First-principles data

DFT (r2SCAN) gives WSi2 (space group I4/mmm) (C11b structure, in shear on (011) along [100], other stresses relaxed) (remark: past the first instability in r2SCAN) a true shear stress (at 17.5% shear strain) of 28.5 GPa, a true shear stress (at 19.2% shear strain) of 27.6 GPa and a true shear stress (at 21% shear strain) of 25.6 GPa.
PBEsol on r2SCAN+rVV10 geometries gives perovskite SrTiO3 ((111) film clamped to the lattice of CaRuO3, space group P-1, pseudocubic axes a ≤ b ≤ c) (remark: this method missed its lab check) an optical permittivity along a of 6.29, an optical permittivity along b of 6.31 and an optical permittivity along c of 6.28.
RPBE//rev-vdW-DF2 gives Ru(C2H4)F4 adspecies on the Al termination of RuAl(100) (remark: the same calculation in rev-vdW-DF2 missed its lab check) a formation energy (against Ru(s), CH4(g), HF(g) and H2(g)) of -1.84 eV.
rev-vdW-DF2 predicts that the reaction MoF6* + B* → MoF5* + BF* on Mo(110) precovered with 23.2 B per nm² (1.12 nm² cell) (remark: this method puts whole depositions too far uphill; a ligand has nearly left the adsorbed molecule) has a reaction energy (each species adsorbed separately) of -2.09 eV.
r2SCAN+rVV10 predicts that bis(ethylcyclopentadienyl)ruthenium adsorbed on a full inhibitor layer of trimethoxy(propyl)silane (bound by Si(nPr)(OMe)3 + H* → SiC5H13O2* + CH4O; 2.0 per nm²), less one molecule per cell, on amorphous WO3 with 4.1 × 10¹⁴ OH/cm² (model of W native oxide) (supercell area of 1.46 nm²) (remark: one patch of a glass that a learned potential made) has a shortest distance from the molecule's H to the surface's O of 2.47 Å, a height of the precursor's Ru above the undisturbed layer's top heavy atom of -0.7 Å and a net Bader charge of the adsorbed molecule of 0.14 e.
DD-PBE0 on r2SCAN geometries predicts that an isolated Ru atom dissolved interstitially in a-C:H (H atomic fraction 36%) (charge +1, Fermi level at the gap centre, ⟨lowest-energy site⟩ averaged over the simulation cells) (remark: not checked against measurements; the glass is a bond-switching model) has a solution energy (against a free Ru atom) of -2.23 eV.
DFT (r2SCAN) predicts that the 13 O atoms (those within 4 Å of the defect) at an O vacancy holding one H (charge -1; as H on metal; the missing O was bonded to 3 In and 1 Zn; nearest metals In at 2.1 Å, Zn at 2.3 Å, In at 2.5 Å, In at 2.8 Å and Ga at 3.0 Å) in a-InGaZnO4 (remark: not checked against measurements; a learned potential made the glass; it may ionize in a larger cell; metals trap two of the electrons, and in HSE06 such forms are almost never as stable as charge +1; includes a lasting rearrangement of the glass; without the cell's charged background, about 0.2 eV higher per unit of positive charge) has a mean initial-state O 1s binding-energy shift (relative to the same atoms without the defect) of 0.06 eV.
r2SCAN+rVV10//rev-vdW-DF2 predicts that the reaction Ru(chd)(CO)3* → Ru(cyclo[CH2CHCHCHCHCH])(CO)3* + H* on Ru(10-11) (chd: 1,3-cyclohexadiene) (remark: the same calculation in rev-vdW-DF2 missed its lab check) has an activation barrier from the adsorbed reactant of 0.31 eV and an energy of the transition state relative to the gas-phase reactant of -4.91 eV.
harmonic transition-state theory on rev-vdW-DF2 predicts that the elementary step SiH2I2* + * → SiHI2* + H* on Cu(111) (remark: this method missed its lab check on barriers; an adsorbate has partly split; the barrier may be far too high, as the path may not begin at the reactant's lowest pose; it probably has a faster way to split; only an estimate, as no saddle converged; a reactant or product has no intact minimum) has a log10 of the forward rate constant in s⁻¹ (200 °C) of 7.8, a log10 of the forward rate constant in s⁻¹ (300 °C) of 8.7 and a log10 of the forward rate constant in s⁻¹ (400 °C) of 9.4.
DFT-PBEsol predicts that a vacancy on the Al sublattice at the Al-terminated (001) facet of D0_22-ordered Al3Ti (without reconstruction, thermodynamically most stable termination) (remark: not checked against measurements) has an effective formation energy (against the bulk, stoichiometric crystal at 300 °C) of 0.72 eV.
r2SCAN+rVV10 gives the band of the bend of OH bonded to two Hf (the highest in wavenumber of 4 such; one mode per cell) at the reacting site after the step O-H* + Hf(OMe)4 → O-Hf(OMe)3* + MeOH on hydroxylated m-HfO2(-111) with 2.3 terminal and 2.3 bridging OH groups per nm² (simulation cell of 1.3 nm²) (remark: not checked against measurements; the product may have lower forms) an infrared intensity (per cell, field normal to the surface) of 1.4 km/mol.
rev-vdW-DF2 gives the reaction CH2NH* → CH2* + NH* on Mo/Si-terminated tetragonal MoSi2(110) (remark: not checked against measurements) a reaction energy (each species adsorbed separately) of -0.56 eV.
r2SCAN with HSE06 band edges gives C at an interstitial site in cubic calcium difluoride (atoms exchanged with reservoirs of the pure elements) (remark: a lower state may be missing; not checked against measurements) a formation energy with Fermi level in mid gap of 7.71 eV and a most stable charge with Fermi level in mid gap of 0.00 e.
r2SCAN+rVV10 gives the reaction B-N + H2 → B-H + H-N of one molecule with one B-N bond in sp²-hybridized amorphous BN (before the molecule arrives at one representative 1.46 Å B–N bond, attacked B coordinated by 3 N, leaving N by 3 B at 119° and 129° to that bond) (remark: the glass is a bond-switching model) a Bader charge of the attacked B of 2.26 e and a Bader charge of the leaving N of -2.28 e.
RPBE//r2SCAN+rVV10 gives the reaction O-AlMe(OiPr)* + NH2 → O-Al(OiPr)(CH2)* + NH3 (hydrogen abstraction by a radical; following O-H* + AlMe2(OiPr) → O-AlMe(OiPr)* + CH4; the grafted Al is bonded to one O and one OH of the surface) on hydroxylated α-cristobalite SiO2(101) (single silanols, 4.9 OH/nm²) (simulation cell of area 1.63 nm²) (remark: not checked against measurements; no other adsorption site was searched) an adsorption energy before reaction (negative if bound) of 0.00 eV.
transition-state theory with Eckart tunneling on ωB97M-V//ωB97X-D3(BJ) predicts that the gas-phase reaction HCl + cyclo[OSiH2OSiH2] → HOSiH2OSiH2Cl (second reactant: a molecular model of a siloxane ring of two Si; surface modeled: silica) (remark: not checked against measurements; part of the path wasn't followed, so the barrier may be higher) has a log10 of the rate constant in cm³ molecule⁻¹ s⁻¹ (100 °C, high-pressure limit) of -18.2, a log10 of the rate constant in cm³ molecule⁻¹ s⁻¹ (200 °C, high-pressure limit) of -17.0, a log10 of the rate constant in cm³ molecule⁻¹ s⁻¹ (300 °C, high-pressure limit) of -16.2 and a log10 of the rate constant in cm³ molecule⁻¹ s⁻¹ (400 °C, high-pressure limit) of -15.6.